Computed values

formula, space group, method, result
orthorhombic Mg2Ni4Si3 (magnesium nickel silicide), Cmce, r2SCAN, maximum ρλ over the transport axes 17.3 ×10⁻¹⁶ Ω m²
orthorhombic YSc3Se4 (yttrium scandium selenide), Cmmm, r2SCAN, R(450 nm) 8 %; R(550 nm) 39 %; R(633 nm) 63 %; R(650 nm) 67 %
cubic La4O (lanthanum oxide), Pm-3m, r²SCAN+rVV10, nearest-neighbour La–O distance 2.58 Å; NN La–La separation 3.65 Å
orthorhombic intermetallic Ag5Au6Ga, Immm, r2SCAN, imaginary part of the interband dielectric function at 3 eV 6.6; imaginary part of the interband dielectric function at 5 eV 4.4